Task: estimate the r2SCAN meta-GGA result for W3MoO12 in Cm (remark: doubtful).
Answer: electron effective mass 0.42 m_e